First-principles data

vdW-DF-C09 run on Pd2Pt6In [#44] finished: DOS near E_F (about ±0.4 eV) = 1.015 states/eV per atom